Formula	System	Functional	Remark	log₁₀ of the equilibrium fractional surface coverage of the undissociated molecule at 250 °C, reactions excluded
a-SiO2 with an OH site density of 4.1 sites/nm²	bis(ethylcyclopentadienyl)ruthenium adsorbed on a full inhibitor layer of dichlorodimethylsilane (bound by SiMe2Cl2 + H* → SiC2H6Cl* + HCl; 2.8 per nm²), less one molecule per cell,, cell footprint 1.45 nm², gas pressure set to 10 Pa	transition-state theory on r²SCAN+rVV10	not checked against measurements; one patch of a glass that a learned potential made; the slab has a lower form; with estimated vibrations	-7.1